First-principles data

* double perovskite La2MgGeO6, Zr_La: r²SCAN with HSE06 band edges unpaired electrons (charge +1) 0.00, unpaired electrons (charge 0) 1, unpaired electrons (charge -1) 0.00, unpaired electrons (charge -2) 1, unpaired electrons (charge -3) 0.00